Computed values

RbAmO₂F₂ (R3̄m, no. 166) (+1.5% biaxial strain in the (11-20) plane) was studied in PBEsol (remark: doubtful), where its electronic DOS in a window of about ±0.2 eV centered on the Fermi energy equals 0.932 states/eV per atom and its spin polarisation of the electronic states near the Fermi level equals 100 %. Within mBEEF, MgNb₃Ir₂NiIn₂ (Amm2, no. 38) is found to have an electronic DOS in a window of about ±0.2 eV centered on the Fermi energy of 0.478 states/eV per atom. Within LDA+SOC, the Cu-Ag compound Cu₇Ag (Fm3̄m, no. 225) is found to have an electronic DOS in a window of about ±0.2 eV centered on the Fermi energy of 0.310 states/eV per atom, an arithmetic mean of the Voigt and Reuss shear moduli of 61.81 GPa, an E_VRH of 166.3 GPa, a stiffness matrix element C11 of 222.5 GPa, a stiffness matrix element C12 of 157.6 GPa and a stiffness matrix element C44 of 94.99 GPa. the Hf-Ti-Ag compound HfTiAg (I4mm, no. 107) was studied in vdW-DF, where its electronic DOS in a window of about ±0.2 eV centered on the Fermi energy equals 0.558 states/eV per atom and its average band velocity magnitude at EF equals 3.775 10⁵ m/s. Y4CNS2 (P2/m) was studied in HSE03, where its electronic DOS in a window of about ±0.2 eV centered on the Fermi energy equals 0.201 states/eV per atom. Within LDA, CdSnTe₂ (cadmium tin telluride) (P4/mmm, no. 123) is found to have an electronic DOS in a window of about ±0.2 eV centered on the Fermi energy of 0.243 states/eV per atom and an average band velocity magnitude at EF of 6.382 10⁵ m/s. the La-Cu-Au-Sn compound La₂CuAu₃Sn₄ (P4̄m2, no. 115) was studied in WC, where its electronic DOS in a window of about ±0.2 eV centered on the Fermi energy equals 0.398 states/eV per atom. the Ru-Co-Cu compound Ru₂Co₂Cu (I4mm, no. 107) was studied in MGGAC, where its electronic DOS in a window of about ±0.2 eV centered on the Fermi energy equals 0.923 states/eV per atom, its spin polarisation of the electronic states near the Fermi level equals -15.31 % and its maximum local spin moment equals 1.811 μB.